First-principles data

compound, symmetry, case, method, result
Al5Sb3Te3, Pmm2, -, r2SCAN+rVV10, volumetric mass density 4.36 g/cm3; energy above the lowest-energy combination of other phases 7 meV atom⁻¹; cohesive energy of the solid 3.51 eV/atom
Ta2Co, I4/mcm, -, r2SCAN+rVV10, volumetric mass density 15.36 g/cm3; energy above the lowest-energy combination of other phases -46 meV atom⁻¹; cohesive energy of the solid 7.41 eV/atom; electronic density of states at the Fermi level N(EF) 0.78 per eV per atom
VZn2Ga, P4/mmm, no spin, r2SCAN+rVV10, volumetric mass density 7.71 g/cm3; cohesive energy of the solid 3.02 eV/atom; electronic density of states at the Fermi level N(EF) 0.287 per eV per atom
BaYAgSe3, Cmcm, -, r²SCAN, volumetric mass density 5.80 g/cm3; energy above the lowest-energy combination of other phases -15 meV atom⁻¹; cohesive energy of the solid 4.58 eV/atom